Computed values

r2SCAN+D4 run on Na2Li2TeSe3 in P3m1 finished: hole mass (harmonic mean over directions) = 0.985 m_e